First-principles data

formula, system, functional, remark, result
F on O's site in amorphous Ga-Zn oxide (Ga:Zn = 1:1), "at an O site originally bonded to Ga at 1.83 Å, Zn at 1.97 Å, Zn at 2.07 Å, Zn at 2.31 Å", DD-PBE0, a learned potential made the glass; not checked against measurements; one site in one model, "reaction energy of filling the O vacancy (negative if favourable) (from ½F2, charge 0 when empty and +1 when filled, Fermi level at the conduction band minimum) -3.64 eV; reaction energy of filling the O vacancy (negative if favourable) (from ½F2, charge +2 when empty and +1 when filled, Fermi level at the conduction band minimum) -6.59 eV"
"nitrogen-on-oxygen substitutional defect in InGaZnO4 (amorphous, 270 K/ps cooling)", "first coordination shell of the O site before defect formation: Ga 1.83 Å, Zn 2.02 Å, In 2.14 Å, In 2.21 Å", HISS, "a learned potential made the glass; not checked against measurements, and a related check on crystals missed; one site in one model", "reaction energy of filling the O vacancy (negative if favourable) (from ½N2, charge 0 when empty and -1 when filled, Fermi level at the conduction band minimum) -0.85 eV; reaction energy of filling the O vacancy (negative if favourable) (from ½N2, charge +2 when empty and -1 when filled, Fermi level at the conduction band minimum) -1.97 eV"
N dopant at the O site of amorphous In-Ga-O with cation ratio In:Ga = 1:2, "at an O site originally bonded to Ga at 1.79 Å, Ga at 1.83 Å", DFT (r2SCAN), "a learned potential made the glass; not checked against measurements, and a related check on crystals missed; one site in one model", "reaction energy of filling the O vacancy (negative if favourable) (from ½N2, charge 0 when empty and -1 when filled, Fermi level at the conduction band minimum) 0.83 eV; reaction energy of filling the O vacancy (negative if favourable) (from ½N2, charge +2 when empty and -1 when filled, Fermi level at the conduction band minimum) -1.15 eV"
O-site F dopant in amorphous InGaZnO (In/Ga/Zn = 3/1/1), "3-fold O site, pre-defect bonds to In of 2.06/2.06/2.17 Å", DFT (r2SCAN), a learned potential made the glass; not checked against measurements; one site in one model, "reaction energy of filling the O vacancy (negative if favourable) (from ½F2, charge 0 when empty and +1 when filled, Fermi level at the conduction band minimum) -4.17 eV; reaction energy of filling the O vacancy (negative if favourable) (from ½F2, charge +2 when empty and +1 when filled, Fermi level at the conduction band minimum) -4.40 eV"
N dopant at the O site of amorphous In-Zn-O with cation ratio In:Zn = 1:3, "at an O site with original bond lengths of 1.95, 1.98 and 2.01 Å (Zn–O) and 2.22 Å (In–O)", HISS, "a learned potential made the glass; not checked against measurements, and a related check on crystals missed; one site in one model", "reaction energy of filling the O vacancy (negative if favourable) (from ½N2, charge 0 when empty and -1 when filled, Fermi level at the conduction band minimum) -1.00 eV; reaction energy of filling the O vacancy (negative if favourable) (from ½N2, charge +2 when empty and -1 when filled, Fermi level at the conduction band minimum) -2.70 eV"
N dopant at the O site of amorphous In-Zn-O with cation ratio In:Zn = 1:1, "oxygen site, original nearest neighbors: Zn 1.95 Å, In 2.05 Å, In 2.11 Å", hybrid DFT (HSE06), "a learned potential made the glass; not checked against measurements, and a related check on crystals missed; one site in one model", "reaction energy of filling the O vacancy (negative if favourable) (from ½N2, charge 0 when empty and -1 when filled, Fermi level at the conduction band minimum) 1.00 eV; reaction energy of filling the O vacancy (negative if favourable) (from ½N2, charge +2 when empty and -1 when filled, Fermi level at the conduction band minimum) 1.06 eV"
N on O's site in amorphous In-Ga-Zn oxide (In:Ga:Zn = 3:2:1), "at an O site originally bonded to Ga at 1.85 Å, Ga at 1.88 Å, In at 2.20 Å", DFT (r2SCAN), "a learned potential made the glass; not checked against measurements, and a related check on crystals missed; one site in one model", "reaction energy of filling the O vacancy (negative if favourable) (from ½N2, charge 0 when empty and -1 when filled, Fermi level at the conduction band minimum) 0.20 eV; reaction energy of filling the O vacancy (negative if favourable) (from ½N2, charge +2 when empty and -1 when filled, Fermi level at the conduction band minimum) 1.33 eV"
O-site F dopant in amorphous InGaZnO (In/Ga/Zn = 1/1/4), "oxygen site, original nearest neighbors: Ga 1.82 Å, Zn 1.90 Å, Zn 1.94 Å", hybrid DFT (HSE06), a learned potential made the glass; not checked against measurements; one site in one model, "reaction energy of filling the O vacancy (negative if favourable) (from ½F2, charge 0 when empty and +1 when filled, Fermi level at the conduction band minimum) -4.03 eV; reaction energy of filling the O vacancy (negative if favourable) (from ½F2, charge +2 when empty and +1 when filled, Fermi level at the conduction band minimum) -4.67 eV"
F on O's site in amorphous In-Ga-Zn oxide (In:Ga:Zn = 2:1:3), mean over sites, DFT (r2SCAN), a learned potential made the glass; not checked against measurements, "reaction energy of filling the O vacancy (negative if favourable) (from ½F2, charge 0 when empty and +1 when filled, Fermi level at the conduction band minimum) -4.81 eV"
F on O's site in amorphous In-Ga oxide (In:Ga = 1:1), "at an O site originally bonded to Ga at 1.84 Å, Ga at 1.84 Å, In at 2.18 Å", HSE06 (relaxed in HSE06), a learned potential made the glass; not checked against measurements; one site in one model, "reaction energy of filling the O vacancy (negative if favourable) (from ½F2, charge 0 when empty and +1 when filled, Fermi level at the conduction band minimum) -4.26 eV; reaction energy of filling the O vacancy (negative if favourable) (from ½F2, charge +2 when empty and +1 when filled, Fermi level at the conduction band minimum) -4.03 eV"
O-site Cl dopant in amorphous InGaZnO (In/Ga/Zn = 1/1/2), "where the host O atom was bonded to Zn at 1.94 and 2.00 Å, to In at 2.12 Å and to Ga at 2.14 Å", HSE06 (relaxed in HSE06), a learned potential made the glass; not checked against measurements; one site in one model, "reaction energy of filling the O vacancy (negative if favourable) (from ½Cl2, charge 0 when empty and +1 when filled, Fermi level at the conduction band minimum) -1.30 eV; reaction energy of filling the O vacancy (negative if favourable) (from ½Cl2, charge +2 when empty and +1 when filled, Fermi level at the conduction band minimum) -2.50 eV"
N dopant at the O site of amorphous Ga-Zn-O with cation ratio Ga:Zn = 1:5, "original O-site coordination: 1 Ga + 3 Zn at 1.82, 1.94, 2.07 and 2.11 Å, respectively", DD-PBE0, "a learned potential made the glass; not checked against measurements, and a related check on crystals missed; one site in one model; includes a lasting rearrangement of the glass", "reaction energy of filling the O vacancy (negative if favourable) (from ½N2, charge 0 when empty and -1 when filled, Fermi level at the conduction band minimum) -0.09 eV; reaction energy of filling the O vacancy (negative if favourable) (from ½N2, charge +2 when empty and -1 when filled, Fermi level at the conduction band minimum) -1.83 eV"
O-site N dopant in amorphous InGaZnO (In/Ga/Zn = 10/1/1), "original O-site coordination: 1 Ga + 3 In at 1.86, 2.18, 2.24 and 2.28 Å, respectively", DFT (r2SCAN), "a learned potential made the glass; not checked against measurements, and a related check on crystals missed; one site in one model", "reaction energy of filling the O vacancy (negative if favourable) (from ½N2, charge 0 when empty and -1 when filled, Fermi level at the conduction band minimum) 0.08 eV; reaction energy of filling the O vacancy (negative if favourable) (from ½N2, charge +2 when empty and -1 when filled, Fermi level at the conduction band minimum) 0.74 eV"
F occupying the oxygen site in a-In2O3, "site: O, original coordination: 4 In (2.09, 2.14, 2.21, 2.27 Å)", DFT (r2SCAN), a learned potential made the glass; not checked against measurements; one site in one model, "reaction energy of filling the O vacancy (negative if favourable) (from ½F2, charge 0 when empty and +1 when filled, Fermi level at the conduction band minimum) -5.17 eV; reaction energy of filling the O vacancy (negative if favourable) (from ½F2, charge +2 when empty and +1 when filled, Fermi level at the conduction band minimum) -4.31 eV"
N dopant at the O site of amorphous In-Zn-O with cation ratio In:Zn = 2:1, "site: O, original coordination: 4 In (2.13, 2.17, 2.18, 2.24 Å)", HISS, "a learned potential made the glass; not checked against measurements, and a related check on crystals missed; one site in one model", "reaction energy of filling the O vacancy (negative if favourable) (from ½N2, charge +2 when empty and -1 when filled, Fermi level at the conduction band minimum) 1.61 eV"